compound & space group & system & experimental value & theory & result \\
\hline
titanite-type CaGe$_2$O$_5$ & C2/c, monoclinic & Fe on the Ge site (6-fold site), 1 in 8 & - & HSE06 hybrid DFT & calculated widest band gap in the vicinity of the Fermi level 2.483 eV; calculated E$_{gap}$ (HOMO-LUMO) 2.483 eV; net spin magnetisation per cell 4 Bohr magnetons; largest single-site spin moment (m$_{max}$) 3.343 Bohr magnetons \\
monoclinic ordered CdS$_{0.75}$Se$_{0.25}$ & Pm, monoclinic & neutral vacant Se site, 32-atom cell & - & sX-LDA & calculated widest band gap in the vicinity of the Fermi level 1.776 eV; calculated E$_{gap}$ (HOMO-LUMO) 1.776 eV \\
rocksaline MgMoN$_2$ & - & Sb on the Mg site, 1 in 8 & - & r2SCAN meta-GGA & calculated widest band gap in the vicinity of the Fermi level 0.481 eV; calculated E$_{gap}$ (HOMO-LUMO) 0.000 eV \\
monoclinic K$_2$CaSnO$_4$ & P2/m, monoclinic & Cl on the O site (next to 1 Ca and 2 Sn), 1 in 16 & - & r2SCAN meta-GGA & calculated widest band gap in the vicinity of the Fermi level 2.352 eV; calculated E$_{gap}$ (HOMO-LUMO) 0.000 eV \\
chalcopyrite CdSiAs$_2$ & I$\bar{4}$2d, tetragonal & Zr on the Cd site, 1 in 8 & undoped CdSiAs2 (chalcopyrite, I-42d): band gap = 1.6 eV (298 K) & r2SCAN meta-GGA & calculated widest band gap in the vicinity of the Fermi level 0.659 eV; calculated E$_{gap}$ (HOMO-LUMO) 0.062 eV \\
orthorhombic Rb$_2$H$_2$SeO$_2$Cl$_4$ & Cmc2$_1$, orthorhombic & neutral vacant H site (site 1 of 2), 44-atom cell & - & HSE06 hybrid DFT & calculated widest band gap in the vicinity of the Fermi level 2.995 eV; calculated E$_{gap}$ (HOMO-LUMO) 2.995 eV; net spin magnetisation per cell 1 Bohr magnetons; largest single-site spin moment (m$_{max}$) 0.343 Bohr magnetons \\
YPSe$_4$ & - & Sb on the P site in a sheet, 1 in 6 & - & HSE06 hybrid DFT & calculated widest band gap in the vicinity of the Fermi level 2.279 eV; calculated E$_{gap}$ (HOMO-LUMO) 2.279 eV \\
Cu2InGaSe2Te2 & C2 & As substituting for Te, 25% As & - & HSE06 hybrid DFT & calculated widest band gap in the vicinity of the Fermi level 0.594 eV; calculated E$_{gap}$ (HOMO-LUMO) 0.000 eV \\
rhombohedral NaLaTi$_2$O$_6$ & R3, rhombohedral & - & - & GW (G₀W₀@r2SCAN) & calculated widest band gap in the vicinity of the Fermi level 3.967 eV; calculated E$_{gap}$ (HOMO-LUMO) 3.967 eV \\
Cs2PdH2 & Pnnm & - & - & HSE06 hybrid DFT & calculated widest band gap in the vicinity of the Fermi level 2.563 eV; calculated E$_{gap}$ (HOMO-LUMO) 2.563 eV \\
monoclinic GaNbO$_4$ & C2/m, monoclinic & - & - & DD-r2SCANH & calculated widest band gap in the vicinity of the Fermi level 6.208 eV; calculated E$_{gap}$ (HOMO-LUMO) 6.208 eV \\
monoclinic Ge$_5$Si$_7$ & Pm, monoclinic & - & - & r2SCANh & calculated widest band gap in the vicinity of the Fermi level 1.008 eV; calculated E$_{gap}$ (HOMO-LUMO) 1.008 eV \\